reaction W((CH3)3CN)2(N(CH3)2)2* + O* → W((CH3)3CN)2(CH3NCH2)(N(CH3)2)* + OH* on W(110); harmonic transition-state theory on rev-vdW-DF2 (remark: this method missed its lab check on barriers); log10(k_f/s⁻¹) at 200 °C, per site at unit coverages -3.4; log10(k_f/s⁻¹) at 300 °C, per site at unit coverages -0.6; log10(k_f/s⁻¹) at 400 °C, per site at unit coverages 1.4; 300 °C reverse rate constant per site at unit coverages, log10(k/s⁻¹) 0.5
the reaction RuO2* → RuO* + O* on Ru(10-15); harmonic transition-state theory on optB88-vdW//rev-vdW-DF2 (remark: the same calculation in rev-vdW-DF2 missed its lab check on barriers); log10 of the rate constant of the forward reaction in s⁻¹ at 200 °C 9.1; log10 of the rate constant of the forward reaction in s⁻¹ at 300 °C 9.8; log10 of the rate constant of the forward reaction in s⁻¹ at 400 °C 10.2; 300 °C reverse rate constant per site at unit coverages, log10(k/s⁻¹) 5.0; base-10 logarithm of the reactive sticking coefficient at 300 °C 0.0
the reaction HBr* → Br* + H* on Si-terminated hexagonal MoSi2(10-11); harmonic transition-state theory on r2SCAN+rVV10//rev-vdW-DF2 (remark: the same calculation in rev-vdW-DF2 missed its lab check on barriers); log10 of the rate constant of the forward reaction in s⁻¹ at 200 °C 11.7; log10 of the rate constant of the forward reaction in s⁻¹ at 300 °C 11.7; log10 of the rate constant of the forward reaction in s⁻¹ at 400 °C 11.7; base-10 logarithm of the reactive sticking coefficient at 300 °C -0.4
reaction Mo(N(CH3)2)4(NH2)* → Mo(HN(CH3)2)(N(CH3)2)3(NH)* on Mo/N-terminated β-Mo2N(001); harmonic transition-state theory on optB88-vdW//rev-vdW-DF2 (remark: the same calculation in rev-vdW-DF2 missed its lab check on barriers); log10 of the rate constant of the forward reaction in s⁻¹ at 200 °C 0.4; log10 of the rate constant of the forward reaction in s⁻¹ at 300 °C 2.5; log10 of the rate constant of the forward reaction in s⁻¹ at 400 °C 4.0; log10(k_rev/s⁻¹) at 300 °C -0.2
dissociation of adsorbed SiH into adsorbed H and Si on Mo(110) with 7.1 preadsorbed SiCl per nm², 1.12 nm² cell; harmonic transition-state theory on RPBE//rev-vdW-DF2 (remark: the barrier may be far too high, as the top wasn't joined to the reactant; no saddle, as the path falls straight to the products); log10 of the rate constant of the forward reaction in s⁻¹ at 200 °C -6.8; log10 of the rate constant of the forward reaction in s⁻¹ at 300 °C -3.3; log10 of the rate constant of the forward reaction in s⁻¹ at 400 °C -0.9; 300 °C reverse rate constant per site at unit coverages, log10(k/s⁻¹) 3.3
loss of one O atom from adsorbed CH₃C(CH₃)O to the surface, forming CH₃CCH₃* and O*, on Si-terminated TiSi₂ (C54) (111); harmonic transition-state theory on RPBE//rev-vdW-DF2; log10 of the rate constant of the forward reaction in s⁻¹ at 200 °C 7.4; log10 of the rate constant of the forward reaction in s⁻¹ at 300 °C 8.5; log10 of the rate constant of the forward reaction in s⁻¹ at 400 °C 9.2; 300 °C reverse rate constant per site at unit coverages, log10(k/s⁻¹) 3.2; base-10 logarithm of the reactive sticking coefficient at 300 °C -9.9
conversion of the ring species cyclo[CCCH₂CHCHCCH₂CH]* to cyclo[CCCH₂CHCHCCHCH]* with release of H* onto Rh(111); harmonic transition-state theory on RPBE//rev-vdW-DF2; log10 of the rate constant of the forward reaction in s⁻¹ at 200 °C 7.9; log10 of the rate constant of the forward reaction in s⁻¹ at 300 °C 8.8; log10 of the rate constant of the forward reaction in s⁻¹ at 400 °C 9.5; 300 °C reverse rate constant per site at unit coverages, log10(k/s⁻¹) 5.7
the reaction SiHCl2* → SiHCl* + Cl* on Si-terminated CoSi2(111); harmonic transition-state theory on rev-vdW-DF2 (remark: this method missed its lab check on barriers); log10 of the rate constant of the forward reaction in s⁻¹ at 200 °C 10.3; log10 of the rate constant of the forward reaction in s⁻¹ at 300 °C 10.7; log10 of the rate constant of the forward reaction in s⁻¹ at 400 °C 11.0; 300 °C reverse rate constant per site at unit coverages, log10(k/s⁻¹) 10.5
formation of Al(N(CH₃)₂)2Cl* and RhCl₂* from Al(N(CH₃)₂)2* and RhCl₃* on the Al/Rh termination of RhAl(110); harmonic transition-state theory on optB88-vdW//rev-vdW-DF2 (remark: the same calculation in rev-vdW-DF2 missed its lab check on barriers; the path may rise further; only an estimate, as no saddle converged); log10(k_f/s⁻¹) at 200 °C, per site at unit coverages 11.0; log10(k_f/s⁻¹) at 300 °C, per site at unit coverages 11.4; log10(k_f/s⁻¹) at 400 °C, per site at unit coverages 11.7; 300 °C reverse rate constant per site at unit coverages, log10(k/s⁻¹) 1.6
reaction IrO(MeCp)* → IrO* + (MeCp)* on Ir(111); harmonic transition-state theory on r2SCAN+rVV10//rev-vdW-DF2 (remark: the same calculation in rev-vdW-DF2 missed its lab check on barriers; the path may rise further; only an estimate, as no saddle converged); log10 of the rate constant of the forward reaction in s⁻¹ at 200 °C 2.6; log10 of the rate constant of the forward reaction in s⁻¹ at 300 °C 4.7; log10 of the rate constant of the forward reaction in s⁻¹ at 400 °C 6.1; 300 °C reverse rate constant per site at unit coverages, log10(k/s⁻¹) -1.1
SiH₃CH₂CHCH₂(ads) → CH₂CHCH₂(ads) + SiH₃(ads) on PtSi(011) with Si termination, axes b < a < c; harmonic transition-state theory on rev-vdW-DF2 (remark: this method missed its lab check on barriers); log10 of the rate constant of the forward reaction in s⁻¹ at 200 °C 2.3; log10 of the rate constant of the forward reaction in s⁻¹ at 300 °C 4.2; log10 of the rate constant of the forward reaction in s⁻¹ at 400 °C 5.6; 300 °C reverse rate constant per site at unit coverages, log10(k/s⁻¹) -0.9; base-10 logarithm of the reactive sticking coefficient at 300 °C -0.2
HI_ads + O_ads -> OH_ads + I_ads on NiSi₂(111) (Si-terminated); harmonic transition-state theory on optB88-vdW//rev-vdW-DF2 (remark: the same calculation in rev-vdW-DF2 missed its lab check on barriers; the path may rise further; only an estimate, as no saddle converged); log10(k_f/s⁻¹) at 200 °C, per site at unit coverages 11.8; log10(k_f/s⁻¹) at 300 °C, per site at unit coverages 11.9; log10(k_f/s⁻¹) at 400 °C, per site at unit coverages 12.0; 300 °C reverse rate constant per site at unit coverages, log10(k/s⁻¹) -5.0